Relaxed structures from a DFT study of interstitial O near the interface of orthorhombic Hf0.5Zr0.5O2(100) on amorphous Al2O3

They can include metastable forms and reference structures, such as a clean host or a free molecule. Learned potentials proposed many of the starting structures, and made any amorphous part.

A periodic cell (Al108Hf50O363Zr50, charge -1, net moment 1 μB), relaxed in HSE06:
571
Lattice="11.3553 11.343 0 -11.2586 11.343 0 0 0 24.4208" pbc="T T T"
O -4.145 15.314 0.05
O 7.162 15.303 0.04
O -7.69 8.177 0.117
O 3.62 8.178 0.118
O -3.763 8.667 0.104
O 7.542 8.676 0.106
O -6.824 10.786 0.096
O 4.476 10.788 0.096
O 6.249 12.942 0.092
O -5.052 12.951 0.092
O 1.378 3.397 0.168
O -2.679 6.102 0.171
O 1.431 14.734 0.172
O -6.554 15.844 0.23
O 4.752 15.838 0.231
O -2.629 17.452 0.173
O -1.231 10.07 0.394
O 10.08 10.074 0.396
O -0.171 6.46 0.516
O -9.495 10.993 0.519
O 1.798 10.989 0.524
O -2.273 13.536 0.497
O 9.048 13.533 0.517
O -0.121 17.8 0.519
Zr -4.898 11.123 0.947
Zr 6.414 11.111 0.935
Zr -2.439 4.244 1.149
Zr 4.147 6.389 1.058
Zr -9.348 12.987 1.131
Zr 1.961 12.978 1.133
Zr -2.389 15.597 1.149
Zr 4.194 17.729 1.055
Zr -0.203 8.312 1.232
Zr -0.155 19.655 1.227
Hf 1.076 5.068 1.421
Hf 1.126 16.408 1.419
Hf -3.75 7.21 1.504
Hf -8.06 9.736 1.46
Hf 3.247 9.737 1.46
Hf -5.72 14.395 1.464
Hf 5.587 14.388 1.465
Hf -3.701 18.56 1.506
Hf -1.39 11.964 1.551
Hf 9.922 11.959 1.555
O -7.481 13.18 1.8
O 3.825 13.178 1.804
O -3.154 10.966 1.959
O 8.153 10.964 1.963
O -0.66 4.065 2.086
O 1.538 8.615 2.074
O -0.612 15.4 2.08
O 1.584 19.96 2.076
O -5.379 6.187 2.235
O 5.929 6.191 2.236
O -1.857 7.927 2.419
O -1.808 19.273 2.422
O 0.419 1.148 2.49
O 2.797 5.652 2.523
O -6.22 10.225 2.462
O 5.087 10.222 2.462
O 0.462 12.494 2.487
O 2.844 16.994 2.521
O -3.953 14.766 2.561
O 7.353 14.762 2.558
O -7.452 8.01 2.734
O 3.856 8.011 2.736
O -5.207 12.572 2.705
O 6.1 12.57 2.706
O 1.625 3.41 2.787
O -2.942 5.673 2.797
O 1.67 14.754 2.792
O -2.892 17.02 2.8
O -0.756 10.3 2.877
O -0.706 21.642 2.883
O 0.383 6.428 3.092
O -4.207 8.556 3.094
O 7.101 8.555 3.102
O -8.657 10.956 3.115
O 2.648 10.96 3.112
O 0.429 17.766 3.097
O -1.863 13.127 3.209
O 9.449 13.124 3.216
O -6.377 15.305 3.213
O 4.928 15.303 3.211
Zr -2.515 9.66 3.706
Zr 8.794 9.66 3.71
Zr -6.913 11.984 3.725
Zr 4.396 11.984 3.724
Zr -0.158 2.896 3.78
Zr 2.113 7.437 3.788
Zr -0.113 14.242 3.781
Zr 2.16 18.78 3.788
Zr -4.717 5.135 3.863
Zr -4.667 16.481 3.865
Hf 3.075 4.092 4.115
Hf -1.42 6.372 4.074
Hf -5.977 8.656 4.084
Hf 5.33 8.657 4.089
Hf -10.501 10.9 4.105
Hf 0.804 10.903 4.101
Hf -3.698 13.195 4.078
Hf 7.611 13.189 4.075
Hf 3.122 15.435 4.115
Hf -1.372 17.72 4.08
O -3.569 11.128 4.628
O 7.738 11.124 4.635
O -8.063 13.375 4.628
O 3.243 13.375 4.63
O -1.281 4.346 4.67
O -5.848 6.627 4.702
O 5.456 6.625 4.705
O 0.961 8.871 4.653
O -1.237 15.693 4.67
O 1.01 20.211 4.66
O 0.159 1.288 5.122
O 2.42 5.835 5.12
O -2.082 8.108 5.082
O -6.608 10.398 5.111
O 4.698 10.398 5.114
O 0.204 12.634 5.121
O 2.467 17.178 5.119
O -2.036 19.454 5.092
O -4.316 14.887 5.183
O 6.994 14.882 5.176
O 1.325 3.553 5.41
O -3.2 5.834 5.377
O -7.741 8.13 5.381
O 3.565 8.13 5.384
O -0.917 10.376 5.449
O -5.442 12.647 5.376
O 5.865 12.644 5.375
O 1.372 14.897 5.414
O -3.155 17.182 5.385
O -0.866 21.717 5.454
O -0.167 6.584 5.804
O -4.666 8.872 5.788
O 6.635 8.869 5.801
O -9.2 11.102 5.827
O 2.103 11.104 5.826
O -2.407 13.387 5.822
O 8.902 13.38 5.825
O -6.903 15.653 5.837
O 4.408 15.654 5.832
O -0.122 17.929 5.812
Zr -2.551 4.087 6.411
Zr 4.232 6.371 6.41
Zr -0.294 8.637 6.406
Zr -4.793 10.907 6.389
Zr 6.515 10.907 6.396
Zr -9.304 13.135 6.408
Zr 2.001 13.136 6.408
Zr -2.51 15.437 6.417
Zr 4.281 17.713 6.407
Zr -0.249 19.98 6.415
Hf 0.965 5.149 6.725
Hf -3.538 7.428 6.707
Hf -8.046 9.702 6.742
Hf 3.261 9.706 6.743
Hf -1.279 11.967 6.727
Hf 10.03 11.963 6.731
Hf -5.764 14.224 6.749
Hf 5.546 14.224 6.743
Hf 1.012 16.495 6.728
Hf -3.49 18.773 6.723
O -5.22 6.274 7.248
O -0.722 3.997 7.309
O 6.081 6.275 7.257
O 1.535 8.608 7.303
O -2.993 10.841 7.314
O 8.315 10.838 7.325
O -7.476 13.076 7.305
O 3.83 13.08 7.304
O -0.68 15.346 7.306
O 1.581 19.955 7.313
O 0.46 1.119 7.723
O 2.733 5.68 7.7
O 0.503 12.467 7.723
O 7.313 14.764 7.746
O 2.779 17.024 7.696
O -1.778 7.959 7.754
O -6.255 10.215 7.785
O 5.05 10.218 7.791
O -3.996 14.768 7.758
O -1.731 19.306 7.772
O -2.85 5.678 7.982
O -7.404 7.963 7.998
O 3.899 7.969 8.003
O -0.666 10.213 8.041
O -5.116 12.505 8.042
O 6.191 12.507 8.038
O -2.808 17.029 7.995
O -0.615 21.555 8.05
O 1.614 3.398 8.057
O 1.655 14.747 8.062
O 0.389 6.31 8.443
O -4.131 8.536 8.434
O 7.171 8.527 8.457
O -8.611 10.82 8.495
O 2.691 10.829 8.492
O -1.853 13.128 8.48
O 9.462 13.122 8.481
O -6.353 15.336 8.487
O 4.954 15.341 8.479
O 0.432 17.648 8.459
Zr -4.664 5.157 9.003
Zr 2.128 7.388 9.008
Zr 4.438 11.936 9.049
Zr -4.628 16.511 9.017
Zr 2.179 18.732 9.016
Zr -0.185 2.857 9.055
Zr -2.464 9.717 9.084
Zr 8.849 9.719 9.102
Zr -6.865 11.926 9.054
Zr -0.152 14.222 9.053
Hf -10.469 10.8 9.309
Hf 0.83 10.822 9.299
Hf 3.108 3.996 9.375
Hf -1.412 6.392 9.351
Hf -5.912 8.587 9.398
Hf 5.39 8.581 9.411
Hf -3.648 13.197 9.425
Hf 7.668 13.185 9.425
Hf 3.156 15.351 9.371
Hf -1.366 17.737 9.372
O -5.899 6.547 9.813
O 5.378 6.542 9.824
O 0.948 8.817 9.924
O 3.241 13.317 9.944
O 0.993 20.149 9.948
O -1.204 4.373 10.001
O -3.58 11.177 9.978
O 7.71 11.172 9.987
O -8.049 13.309 9.951
O -1.206 15.71 9.995
O 2.455 5.732 10.231
O 2.531 17.09 10.222
O 0.229 1.183 10.285
O 0.249 12.549 10.28
O -4.227 14.941 10.345
O 7.107 14.936 10.324
O -1.99 8.121 10.406
O -1.948 19.462 10.435
O -3.219 5.886 10.539
O -6.545 10.335 10.491
O 4.734 10.341 10.495
O -0.993 10.441 10.638
O 10.295 10.437 10.646
O -3.196 17.241 10.553
O 1.32 3.472 10.723
O -7.762 8.069 10.652
O 3.528 8.063 10.663
O -5.511 12.695 10.72
O 5.79 12.7 10.712
O 1.347 14.847 10.737
O -4.498 8.897 10.987
O 6.785 8.912 11.012
O -0.178 6.617 11.172
O -9.163 10.917 11.197
O 2.1 10.937 11.193
O -2.371 13.368 11.17
O 8.966 13.365 11.16
O -6.894 15.578 11.225
O 4.435 15.575 11.206
O -0.136 17.944 11.207
Zr -9.386 12.885 11.542
Zr 1.899 12.918 11.529
Zr -2.674 4.152 11.648
Zr 4.095 6.277 11.634
Zr -0.246 8.758 11.647
Zr 4.195 17.621 11.601
Zr -4.806 10.852 11.702
Zr 6.477 10.875 11.712
Zr -2.64 15.512 11.658
Zr -0.198 20.107 11.686
Hf 0.792 5.048 11.882
Hf -3.415 7.414 11.957
Hf 0.846 16.399 11.957
Hf -3.382 18.774 11.974
Hf -7.921 9.518 12.145
Hf 3.367 9.542 12.114
Hf -1.278 11.945 12.18
Hf 10.051 11.936 12.215
Hf -5.935 14.075 12.229
Hf 5.359 14.076 12.239
O -5.358 6.824 12.327
O 5.889 6.839 12.331
O -0.858 4.127 12.658
O 2.341 5.926 12.723
O -2.883 10.673 12.716
O 8.384 10.73 12.741
O -0.824 15.446 12.665
O 2.499 17.17 12.715
O 1.489 8.533 12.792
O -7.849 13.329 12.769
O 3.434 13.313 12.76
O 1.552 19.812 12.841
O 0.375 1.662 12.922
O 0.402 12.957 12.923
O -4.162 14.729 12.966
O 7.157 14.709 12.95
O -2.976 5.704 13.09
O -1.628 8.085 13.127
O -6.091 9.762 13.135
O 5.168 9.797 13.144
O -0.21 10.345 13.119
O -2.933 17.067 13.1
O -0.072 21.722 13.064
O -5.178 12.248 13.214
O 6.045 12.285 13.21
O -1.594 19.477 13.171
O -7.446 7.652 13.36
O 3.793 7.698 13.423
O -3.911 8.238 13.848
O 7.337 8.231 13.831
O -1.884 1.975 13.925
Al -0.345 2.989 13.948
O 1.361 3.881 13.907
Al -5.674 7.801 13.875
Al 5.586 7.798 13.887
O -8.453 10.375 13.94
O 2.839 10.428 13.909
O -1.852 13.312 13.927
Al -0.306 14.3 13.948
O 1.412 15.155 13.881
Al 2.094 7.157 14.044
Al 2.26 18.397 14.018
Al -2.641 9.506 14.089
Al 8.431 9.604 14.148
O -6.846 15.163 14.127
Al 2.889 2.924 14.188
Al 1.172 9.91 14.205
Al 2.938 14.217 14.203
O 4.504 15.056 14.154
O 0.454 17.592 14.329
Al 1.207 21.155 14.263
Al -3.345 14.103 14.377
Al 7.96 14.075 14.369
O 0.312 6.373 14.468
Al -0.95 18.65 14.645
Al -3.616 5.758 14.732
Al -1.123 7.362 14.738
O -5.375 6.061 14.782
O 5.937 6.094 14.789
Al -4.879 11.677 14.844
Al -3.547 17.157 14.757
Al 6.244 11.786 14.872
Al 4.151 9.946 15.048
Al -7.164 9.908 15.103
Al 4.482 5.188 15.201
Al 4.571 16.438 15.213
O 1.561 8.418 15.294
O 7.351 10.529 15.273
O -3.544 10.554 15.268
O 2.849 17.011 15.344
O 2.117 19.596 15.338
O 0.091 19.963 15.292
O -3.215 4.157 15.402
Al 0.97 4.965 15.404
O 2.755 5.815 15.354
O -1.276 9.059 15.4
O -3.146 15.531 15.414
Al 1.063 16.242 15.394
O -6.058 8.507 15.49
O 5.217 8.528 15.486
O 9.519 9.697 15.538
O -4.276 13.169 15.494
O 6.998 13.202 15.507
O -0.503 3.887 15.581
O 0.759 10.982 15.648
O -8.892 13.484 15.568
O 2.349 13.483 15.591
O -0.438 15.198 15.592
O -2.373 6.6 15.734
O -10.466 10.988 15.675
O -2.253 18.033 15.69
O -6.257 11.305 15.812
O 4.855 11.428 15.806
Al -9.563 12.27 16.524
Al 1.681 12.254 16.53
Al -1.942 4.011 16.64
O 3.19 9.914 16.567
Al -0.306 9.968 16.598
Al -0.259 21.316 16.568
O -8.061 9.968 16.653
Al -1.875 15.342 16.659
Al 8.316 10.304 16.817
O 4.456 4.913 16.955
Al -5.186 8.147 16.998
Al 6.141 8.199 16.975
Al 2.174 8.612 16.963
Al -3.111 10.309 16.963
O 4.535 16.202 16.972
Al 2.319 19.967 17.06
O -2.202 2.341 17.229
O 1.165 5.226 17.229
Al -3.933 13.347 17.189
Al 7.402 13.317 17.201
O 1.23 16.591 17.213
O -3.443 8.627 17.319
O -2.184 13.683 17.28
O -4.649 6.464 17.427
O 7.85 8.656 17.358
O -1.508 10.906 17.446
O -4.585 17.827 17.39
Al 2.921 5.648 17.488
Al -6.942 11.046 17.529
Al 4.291 11.007 17.509
Al 3.001 16.974 17.486
O 9.887 10.925 17.608
Al -2.75 6.878 17.675
O 7.426 11.629 17.744
Al -2.684 18.277 17.663
O 0.525 1.46 17.765
O 3.056 7.366 17.79
O 0.685 9.155 17.821
O -3.955 11.656 17.761
O 0.496 12.722 17.777
O 3.216 18.687 17.824
O 0.8 20.522 17.835
O -5.917 9.435 17.941
O 5.309 9.426 17.91
O 2.803 11.98 17.875
O -8.422 12.057 17.877
O -4.804 14.591 17.892
O 6.543 14.561 17.933
Al -5.296 16.234 17.896
Al 6.029 16.196 17.92
O -2.34 5.075 17.989
O -2.262 16.455 17.969
Al -1.142 1.243 18.15
Al -1.17 12.545 18.22
O -0.983 7.13 18.278
O -0.921 18.512 18.277
Al 0.213 5.833 18.61
Al 0.273 17.212 18.587
O -6.173 11.666 19.026
O 5.116 11.653 18.973
Al -9.594 12.437 19.191
Al 1.678 12.425 19.2
O 3.095 5.333 19.311
Al 0.031 8.322 19.32
O 3.157 16.662 19.313
Al 0.114 19.696 19.31
Al 6.961 11.415 19.444
O 1.197 6.983 19.515
Al -4.357 11.462 19.481
O 1.282 18.345 19.482
Al -6.293 9.217 19.619
Al 4.977 9.207 19.592
O -3.323 6.804 19.73
O -5.391 16.304 19.663
O 5.918 16.289 19.68
O -3.279 18.165 19.727
O -1.157 2.051 19.765
O 1.66 2.834 19.797
O -0.475 4.692 19.763
Al 3.043 7.234 19.766
O -8.069 9.202 19.842
O 3.204 9.189 19.842
O -1.081 13.462 19.779
O 1.708 14.176 19.769
O -0.408 16.083 19.76
Al 3.124 18.567 19.773
O -6.298 7.484 19.895
O 4.976 7.473 19.866
Al -2.217 16.504 19.944
Al -2.277 5.12 19.96
O -10.757 11.198 20.017
O 0.527 11.19 20.014
O -2.491 11.522 20.032
O -1.482 8.902 20.145
O 8.73 11.462 20.195
O -1.399 20.242 20.166
O -3.187 3.675 20.332
Al 3.035 3.879 20.267
Al 6.307 6.476 20.347
O 6.372 10.004 20.345
O 6.815 12.962 20.348
O -6.812 14.193 20.342
O 4.488 14.173 20.327
O -3.137 15.063 20.312
Al 3.089 15.208 20.261
Al 0.039 3.154 20.408
Al -4.99 6.458 20.359
O -4.893 10.034 20.375
Al 4.519 12.415 20.432
O -4.451 12.994 20.371
Al 0.114 14.552 20.414
O -8.475 11.885 20.522
O 2.827 11.876 20.512
Al -6.805 12.438 20.463
Al -4.986 14.745 20.464
Al 6.316 14.713 20.451
Al -2.669 13.335 20.645
Al -1.066 10.59 20.674
Al 10.237 10.605 20.665
Al 8.607 13.269 20.66
Al -9.243 10.241 20.752
Al 2.056 10.236 20.756
O 0.817 8.938 20.982
O 0.903 20.272 20.982
Al -2.348 19.051 21.143
Al -2.399 7.69 21.152
O -1.98 5.984 21.565
O -1.932 17.346 21.564
O 3.036 7.169 21.819
O 3.101 18.503 21.815
O 2.545 15.633 21.948
O 2.497 4.292 21.957
O -3.561 8.711 22.041
O 7.746 8.726 22.037
O 5.057 11.642 21.969
O -6.253 11.657 21.986
O 0.177 2.744 22.125
O -4.874 6.259 22.093
Al -4.994 10.304 22.125
Al 6.332 10.294 22.094
O 0.242 14.107 22.126
O -4.837 17.615 22.084
O -5.032 14.889 22.282
O 6.25 14.877 22.274
Al 0.27 8.108 22.419
O -8.514 10.092 22.424
O 2.786 10.09 22.424
O 10.312 10.549 22.425
O -1.031 10.559 22.425
O -2.537 13.419 22.414
O 8.753 13.409 22.43
Al 0.311 19.471 22.412
O 0.468 6.352 22.456
O 0.516 17.71 22.451
O -6.006 8.895 22.572
O 5.303 8.898 22.572
Al 2.126 5.901 22.66
Al 2.172 17.247 22.652
Al -7.709 8.548 22.807
Al 3.602 8.551 22.808
Al 1.756 2.972 22.914
O -1.442 7.977 22.901
Al 1.82 14.317 22.921
O -1.397 19.327 22.917
Al -4.708 7.784 23.12
Al 6.6 7.791 23.12
Al -7.627 11.486 23.11
Al 3.69 11.485 23.096
Al -1.248 5.995 23.297
Al -1.199 17.352 23.294
Al -1.146 2.465 23.437
Al -2.465 9.575 23.414
Al 8.85 9.584 23.411
O -3.888 10.862 23.411
O 7.418 10.862 23.406
O -8.548 12.943 23.39
O 2.764 12.937 23.391
Al -1.086 13.818 23.43
Al -3.986 13.859 23.386
Al 7.292 13.853 23.369
Al -5.201 16.342 23.412
Al 6.1 16.332 23.41
O -1.271 4.223 23.787
O 0.805 8.937 23.841
Al 0.233 10.674 23.829
O -1.224 15.575 23.783
O 0.86 20.278 23.846
Al 0.291 22.018 23.829
O -0.173 1.091 24.239
O -0.13 12.435 24.232
O -5.388 6.689 24.34
O 5.925 6.693 24.341
O 2.426 5.833 24.386
O 2.473 17.17 24.379
